SiH<sub>3</sub>(NiPr<sub>2</sub>) adsorbed on freestanding monolayer h-BN, associative (non-dissociative) adsorption at 0.74 nm⁻²
functional: ωB97M-V//r2SCAN+rVV10
remark: not checked against measurements
adsorption energy (negative if bound): -0.62 eV

fluorinated (111)-oriented bixbyite In<sub>2</sub>O<sub>3</sub> surface with 3.4 × 10¹⁴ bridging F atoms/cm², etch step *InF + HF(g) → *InF-F + H (on 1 O) (HF splitting its H-F bond), at a site with one In that starts bonded to O at 2.15, O at 2.16, O at 2.20, O at 2.25, O at 2.27 and F at 2.28 Å, 1.78 nm² cell
functional: HSE06-D3(BJ)//r2SCAN+rVV10
calculated gap of the thin slab with its surface states (before the step): 2.70 eV
highest occupied level of the slab (before the step, relative to vacuum): -7.98 eV
lowest unoccupied level of the slab (before the step, relative to vacuum): -5.27 eV
calculated gap of the thin slab with its surface states (with the products adsorbed): 2.73 eV

gaseous WO(NH2), name: amidooxotungsten
functional: binary-encounter-Bethe (BEB) theory on G0W0 levels//ωB97X-D3(BJ)
remark: not checked against measurements
total electron-impact ionization cross section at 10 eV: 0.423 Å²
total electron-impact ionization cross section at 12 eV: 1.08 Å²
total electron-impact ionization cross section at 15 eV: 2.50 Å²
total electron-impact ionization cross section at 20 eV: 4.73 Å²
total electron-impact ionization cross section at 30 eV: 7.53 Å²
total electron-impact ionization cross section at 50 eV: 9.71 Å²

outward migration of fluorine at the Ni/Si-terminated (111) surface of NiSi, b < a < c setting, least strongly bound atom of a 5.2 nm⁻² F adlayer (4/cell), the rest staying adsorbed, lowest-energy site 2.15–4.3 Å deep → lowest-energy site ≤ 2.15 Å deep
functional: r2SCAN+rVV10 on rescaled rev-vdW-DF2 geometries
remark: not checked against measurements
overall barrier (without zero-point energy): 0.91 eV

HZO (HfZrO<sub>4</sub>) [Pc], pair made of a carbon-on-oxygen substitution and a scandium-on-hafnium substitution, ordered phase of the alloy, minimum-energy defect configuration at each q
functional: HSE06
remark: the spin is unsure; not checked against measurements
change in formation energy at a hydrostatic volume change of -1.5% (charge +1, Fermi level at the valence band top): 64 meV
change in formation energy at a hydrostatic volume change of +1.5% (charge +1, Fermi level at the valence band top): -71 meV
change in formation energy at -2% biaxial strain in the (001) plane (charge +1, Fermi level at the valence band top): 66 meV
change in formation energy at +2% biaxial strain in the (001) plane (charge +1, Fermi level at the valence band top): -137 meV
change in formation energy at -1% strain under uniaxial stress along [100] (charge +1, Fermi level at the valence band top): -25 meV
change in formation energy at +1% strain under uniaxial stress along [100] (charge +1, Fermi level at the valence band top): 22 meV

diamond-cubic Ge [Fd-3m], C on Ge's site next to interstitial H, at the measured lattice, charge 0, C3v symmetry, atom: the defect's C, with 1 H and 3 Ge as neighbours
functional: r2SCAN
on-site force constant (stiffest axis, with all other atoms held): 32.6 eV/Å²
on-site force constant (middle axis, with all other atoms held): 13.8 eV/Å²
on-site force constant (softest axis, with all other atoms held): 13.8 eV/Å²

single Ag_Si substitution 5.4 Å below the Si-terminated (021) surface of C49-TiSi<sub>2</sub>, a<c<b cell choice
functional: rev-vdW-DF2
remark: this method missed its lab check on pure metals; the real surface would probably be partly covered by its own adatoms
substitution energy (Ag taken from solid Ag, Si returned to solid Si): 1.65 eV

Q³ α-cristobalite SiO<sub>2</sub>(101) surface (4.9 SiOH nm⁻²), band of the symmetric N-C stretch of CH3 bonded to N (3 modes per cell) at the reacting site after the step Mg-O-H* + Hf(NMe2)4 → Mg-O-Hf(NMe2)3* + HNMe2 (earlier: MgCp2 binds at O-H and loses Cp as CpH, then H2O replaces the grafted group's Cp with OH, releasing CpH), cell area 1.6 nm²
functional: PBEsol
remark: the product may have lower forms
mean length of the stretching bonds: 1.453 Å

Ti–N bond cleavage in Ti(OH)<sub>3</sub>-NHTi(OH)<sub>3</sub> (a cluster model of an oxidized titanium nitride surface) by H<sub>3</sub>PO<sub>4</sub> in aqueous solution, microsolvated by 3 extra waters, 1 mol/L etchant, metal binds the entering ligand first
functional: LC-ωPBE-D3(BJ)/SMD//B3LYP-D4
remark: this method missed its lab check; rough, as its top isn't a saddle; the metal has fewer neighbors than in many solids, so may react far more easily than its film; the metal may hold too few waters; ωB97M-V's barriers on metals are below measured ones; forms with a further bridge, which can be much lower, were left out
log10 of the Eyring rate per bond in s⁻¹ (25 °C, 1 mol/L of etchant): 4.9

trigonal ditantalum nitride (Ta<sub>2</sub>N) [P-31m], V_N–S complex, ground-state N site, CN of S = 6 Ta, including the cost of creating the vacancy, S delivered from H<sub>2</sub>S with H<sub>2</sub> evolved, N to its elemental state
functional: r2SCAN
remark: not checked against measurements
solution energy (without zero-point energy): 3.65 eV
solution energy (with zero-point energy): 3.60 eV

the reaction Ru(Me-amd)2(CO)2* → Ru(CH3NC(CH3)NCH2)(Me-amd)(CO)2* + H* on Ru(0001) precovered with 5.0 H per nm², 1.59 nm² cell, Me-amd: N,N'-dimethylacetamidinate
functional: harmonic transition-state theory on RPBE//rev-vdW-DF2
remark: the search may have missed a lower arrangement of the layer; may be too fast, as any rise to the separated fragments isn't counted
log10 of the forward rate constant in s⁻¹ (200 °C): 9.2
log10 of the forward rate constant in s⁻¹ (300 °C): 9.9
log10 of the forward rate constant in s⁻¹ (400 °C): 10.4
log10 of the reaction probability per collision from the gas (300 °C, if the layer doesn't block it): -10.7

amorphous Ga2O3, O atom (bonded to 3 Ga; 2.80 Å from the defect) at an O vacancy (charge +2; the missing O was bonded to 3 Ga; nearest metals Ga at 2.1 Å, Ga at 2.2 Å, Ga at 3.0 Å, Ga at 3.1 Å and Ga at 3.3 Å)
functional: HSE06 on r2SCAN geometries
remark: such values missed their lab check; a learned potential made the glass
quadrupole coupling C_Q of ¹⁷O: 6.72 MHz

F at the Σ3 (112)[1-10] CTB in BCC W, occupying W lattice sites, 8.13 solutes per nm²
functional: PBEsol+SOC + Landauer transport
remark: the same calculation in r2SCAN missed its lab check on pure metals' clean boundaries; the solute changed the boundary's structure; may not be converged
specific resistance added to the clean boundary's: 1.17 fΩ m²
specific resistance: 2.36 fΩ m²
mean electron reflection probability: 64.8 %
Landauer conductance per area: 0.2747 ×10¹⁵ S/m²

single In atom on unsupported pristine trigonal-prismatic (1H) monolayer WSe<sub>2</sub> at 2% equibiaxial tensile strain
functional: RPBE on r2SCAN+rVV10 geometries
remark: not checked against measurements
barrier to pass through the sheet from where it lands: 4.85 eV

reactant-side complex in the gas-phase protolytic ligand exchange WBr5 + (CH3)2NNH2 → W(CH3N(CH3)NH)Br4 + HBr, doublet state
functional: ωB97X-D3(BJ)
H-Br distance (bond that the reaction forms): 2.94 Å
H-Br Mayer bond order (bond that the reaction forms): 0.00

monoclinic hafnia, pair made of a fluorine-on-oxygen substitution and a titanium-on-hafnium substitution, O sublattice position coordinated by 3 Hf atoms, mean separation 2.08 Å, total spin magnetization 1 μB (charge state 0), 2 μB (charge state -1)
functional: DD-r2SCAN
remark: such values missed their lab check
vertical emission energy if radiative (electron capture at charge 0): 0.32 eV
vertical photoionization energy (electron release from charge -1): 2.33 eV

amorphous indium gallium zinc oxide with an atomic ratio of In:Ga:Zn = 3:2:1, O atom (bonded to 1 In, 1 Ga and 2 Zn; 3.87 Å from the defect) at interstitial H (charge +1; as a hydroxyl; nearest metals Ga at 2.5 Å, In at 2.6 Å, In at 2.8 Å, In at 3.1 Å and In at 3.3 Å)
functional: HSE06 on r2SCAN geometries
remark: such values missed their lab check; a learned potential made the glass
quadrupole coupling C_Q of ¹⁷O: -2.50 MHz

baddeleyite (zirconium dioxide), pair made of a germanium-on-zirconium substitution and an oxygen interstitial, charge 0, at a 4-fold site of O, C1 symmetry, local vibrational mode: the only one, mainly a stretch of O-O
functional: r2SCAN
remark: its lab check passed, but had no case like this; the structure may be metastable in r2SCAN
isotope shift of the harmonic wavenumber (¹⁸O in place of ¹⁶O at the defect's O): -23.9 cm-1
isotope shift of the harmonic wavenumber (¹⁸O in place of ¹⁶O at an O 1.43 Å from the defect's O): -29.4 cm-1

polar orthorhombic (Pca21) HfO2 with Mg on 3.12% of the cation sites and Nb on 6.25% of the cation sites, stress-free, one quasi-random Hf29Nb2MgO64 cell, uniform polarization reversal through the tetragonal structure
functional: HSE06 on r2SCAN+rVV10 geometries
calculated band gap (at the transition state): 4.89 eV

zinc- and zirconium-codoped wurtzite GaN, with 8.33% and 8.33% of cation sites occupied, respectively, (0001) epitaxial film, +2% biaxial strain, alloy modeled by one Ga<sub>40</sub>Zn<sub>4</sub>Zr<sub>4</sub>N<sub>48</sub> SQS
functional: r2SCAN
remark: not checked against measurements
longitudinal sound speed along c at open circuit: 7.31 km/s

amorphous In-Ga mixed oxide with a molar In-to-Ga ratio of 3:1, O atom (neighbours Ga at 1.83 Å (which has 5 O), Ga at 1.99 Å (6 O), In at 2.14 Å (5 O), In at 2.36 Å (5 O); 2.85 Å from the defect) at an O vacancy (charge 0; the missing O was bonded to 4 In; nearest metals In at 1.7 Å, In at 2.3 Å, In at 2.6 Å, In at 2.7 Å and Ga at 2.9 Å)
functional: LAK with a full core hole on r2SCAN geometries
remark: such values missed their lab check; a learned potential made the glass; it may ionize in a larger cell
shift of the onset of the O K-edge absorption (relative to the same atom without the defect): -0.49 eV
shift of the centroid of the O K-edge absorption (relative to the same atom without the defect): -0.12 eV

Ti–O bond cleavage in Ti(OH)<sub>3</sub>-OTi(OH)<sub>3</sub> (a cluster model of TiO<sub>2</sub>) by aqueous NH<sub>2</sub>OH attacking through its O atom, microsolvated by 3 extra waters, 1 mol/L etchant, metal binds the entering ligand first
functional: r2SCAN-D4/SMD//B3LYP-D4
remark: this method missed its lab check; the metal has fewer neighbors than in many solids, so may react far more easily than its film; the metal may hold too few waters; ωB97M-V's barriers on metals are below measured ones; forms with a further bridge, which can be much lower, were left out
Gibbs energy barrier at 25 °C (largest rise from the reactants or any minimum reached first): 45.0 kJ/mol
log10 of the Eyring rate per bond in s⁻¹ (25 °C, 1 mol/L of etchant): 4.9

amorphous In-Ga-Zn oxide (In:Ga:Zn = 1:1:4), mean spectrum of 48 random O atoms, defect-free, 1 eV broadening, energy scale calibrated to ZnO's measured peak
functional: r2SCAN with half a core hole
remark: not checked against measurements; a learned potential made the glass
peak cross-section of the O K-edge absorption (the only peak): 1.06 Mb

bare tetragonal SrTiO3(001), TiO2-ended, ordered monolayer of the carboxylic acid C5H10O2 (R-COOH → RCOO* + H*, R = butyl, H* on a surface anion)
functional: optB88-vdW on rev-vdW-DF2 geometries
remark: not checked against measurements; a small difference, which magnifies errors
reaction energy per added molecule (on going from 3.30 to 4.95 per nm², negative if favourable): -1.1 eV

a-Ga-Sn-O (Ga:Sn = 1:1) containing an H_i defect, E<sub>F</sub> − E<sub>CBM</sub> = 0, Δμ = 0 with respect to ½H<sub>2</sub>
functional: r2SCAN
remark: a learned potential made the glass; not checked against measurements; some of its traps are shallow in r2SCAN, and may ionise in a larger cell
standard deviation over sites of the formation energy (charge -1): 0.44 eV

amorphous In-Zn mixed oxide with a molar In-to-Zn ratio of 1:3, O atom (bonded to 1 In and 3 Zn; 3.42 Å from the defect) at an O vacancy holding one H (charge -1; as H on metal; the missing O was bonded to 1 In and 3 Zn; nearest metals In at 1.5 Å, Zn at 1.8 Å, Zn at 1.9 Å, Zn at 2.2 Å and In at 3.3 Å)
functional: HSE06 on r2SCAN geometries
remark: such values missed their lab check; a learned potential made the glass; it may ionize in a larger cell; metals trap two of the electrons, and in HSE06 such forms are almost never as stable as charge +1
quadrupole coupling C_Q of ¹⁷O: 1.55 MHz

a 2-atom Zn cluster on bare wurtzite ZnO(10-10), lowest flat-lying form
functional: r2SCAN+rVV10
shortest Zn-Zn distance within the cluster: 3.23 Å
shortest distance to a surface O atom: 2.04 Å
net Bader charge on the cluster: 0.52 e
net Hirshfeld spin moment on the cluster: 0.0 μB
adhesion energy against the free cluster frozen in this shape (positive if bound): 1.97 eV

clean AlN(10-10), surface N atom (bonded to 3 Al, and to Hf of the adsorbate; 0.2 Å above the adsorbate-free surface's top heavy atom) beside adsorbed HfCp(NMe2)3 (with a ligand detached from its metal), adsorbate coverage of 0.59 per nm²
functional: r2SCAN+rVV10
remark: partly dissociated, with a bond stretched by over 18%; at best metastable, as a reacted form is lower
shortest bond length N-Al: 1.91 Å
longest bond length N-Al: 1.94 Å
bond length N-Hf (to the adsorbate): 2.18 Å

hexagonal AlCTa<sub>2</sub> [P6<sub>3</sub>/mmc], interstitial fluorine diffusion
functional: r2SCAN
remark: not checked against measurements
migration barrier for diffusion within the (001) plane (without zero-point energy): 1.56 eV
migration barrier for diffusion within the (001) plane (with zero-point energy): 1.55 eV

HfO<sub>2</sub>:(Sr,W) in the polar Pca2₁ phase, on 3.12% and 3.12% of cation sites respectively, fully relaxed at zero stress, one Hf<sub>30</sub>SrWO<sub>64</sub> special quasirandom structure, uniform switching path that exchanges the polar and spacer layers
functional: LDA
remark: not checked against measurements; the band's highest image may be no saddle; another path to the same state is lower
switching barrier: 110.6 meV per formula unit

molybdenite (molybdenum disulphide) [P6<sub>3</sub>/mmc], sulfur vacancy defect, total magnetic moment 0 μB for q = 0 and 1 μB for q = -1
functional: HISS
remark: may be a broken-symmetry spin state; such values missed their lab check
emission width at 0 K (electron capture at charge 0): 0.12 eV
emission width at 0 K (hole capture at charge -1): 0.14 eV

clean TiN(100), surface Ti atom (bonded to 5 N, and to I of the adsorbate; 0.1 Å below the adsorbate-free surface's top heavy atom; one of 3 alike) beside reacted SiI4 (split into I3Si (on Ti) and I (on Ti)), adsorbate coverage of 0.86 per nm²
functional: r2SCAN+rVV10
remark: other products may be lower
shortest bond length Ti-N: 2.06 Å
longest bond length Ti-N: 2.13 Å
bond length Ti-I (to the adsorbate): 3.02 Å